MgCd2HgTe4 (P-42m) (at 4 GPa) was studied in HISS (remark: without LO-TO splitting), where its maximum zone-center phonon frequency (no LO-TO splitting) equals 286 cm⁻¹.
Ca2C3 (#12) was studied in PBEsol, where its calculated smallest direct gap equals 1.178 eV.
Within PET-OMAD-S (machine-learned potential), ZrCuAl5 (#123) is found to have an E_form of -0.28 eV atom⁻¹.
Na4InI5 (#71) was studied in r2SCAN+D4, where its volume equals 35.2 Å³ per atom.
InGa4Sb5 (#160) was studied in PET-MAD-S 1.6+D3(BJ) (machine-learned potential), where its volume equals 29.6 Å³ per atom.
Within r²SCAN, Au is found to have a density of states within about 0.4 eV of the Fermi energy of 0.270 states/eV per atom, an isotropically averaged Drude plasma energy of 9.140 eV and a product of resistivity and electron mean free path, averaged over directions of 8.512 10⁻¹⁶ Ω m². Experimentally, it has a plasma energy of 8.7 eV.
Mn2PtGe (#123) was studied in PBEsol, where its calculated bandgap energy equals 0.00 eV.
Within WC, MoAl5 (Amm2) is found to have a density of states within about 0.2 eV of the Fermi energy of 0.464 states/eV per atom.
InScMo2O8 (#164) was studied in r²SCAN (remark: without LO-TO splitting), where its maximum zone-center phonon frequency (no LO-TO splitting) equals 980 cm⁻¹.
Within PBEsol, BaCu2 (P6/mmm) (on the lattice of BaAu2) (remark: without LO-TO splitting) is found to have a maximum zone-center phonon frequency (no LO-TO splitting) of 109 cm⁻¹.
Within rev-vdW-DF2, CuFeI4 (#82) (remark: not the ground state; doubtful: it includes the strain energy of another functional's geometry) is found to have an E_form of -0.44 eV atom⁻¹.
CsSbCl6 (#148) ((0001)-plane biaxial strain: -2.4%) was studied in HSE06, where its calculated bandgap energy equals 3.36 eV.
Within LDA, Ga2Al2Te5Se (P1) is found to have a ΔE_mix vs. Cc GaAlSe3 and Cc GaAlTe3 of 6.027 meV atom⁻¹.
Within PBEsol, SrCaZr2O6 (#44) (keeping the SrCaTi2O6 lattice) is found to have a calculated bandgap energy of 3.90 eV.
Within r²SCAN, AlScZr2 (Pmm2) is found to have a calculated bandgap energy of 0.00 eV.
CsKGaCl5 (#44) was studied in BLYP (remark: doubtful: the cell and its end members may not have kept one structure), where its ΔE_mix vs. I4mm Cs2GaCl5 and I4mm K2GaCl5 equals 5.411 meV atom⁻¹.